First-principles data

1. 4H-carborundum, magnesium at the silicon position (MgSi), 4H phase, 0 charge state, spin-1 state, on the Si k site, near-Cs symmetry: PBEsol on HSE06 geometries total spin population on the C atoms 1.78 electrons, total spin population on the Mg atoms 0.08 electrons, total spin population on the Si atoms 0.14 electrons